Computed values

MgNi2Ga [P4/mmm], using the MgPd2Ga cell parameters
functional: hybrid DFT (HSE06)
magnetic moment per atom: 0.2 Bohr magnetons per atom

YPt3B [P4mm]
functional: PET-OMAD-S (machine-learned potential)
heat of formation: -0.9 eV atom⁻¹

TiMoZn4 [F-43m]
functional: DFT (PBEsol)
electronic density of states near the Fermi level (within about 0.2 eV): 0.467 states/eV per atom
Hill shear modulus: 90.11 GPa
Hill-averaged Young's modulus: 226.6 GPa
C11: 282.1 GPa
C12: 92.32 GPa
C44: 87.06 GPa

hexagonal Be3N2, +2.4% (0001) biaxial strain, out-of-plane dimension fixed
functional: PET-OMAD-S (machine-learned potential)
remark: without LO-TO splitting
top zone-centre optical mode: 1079 cm^-1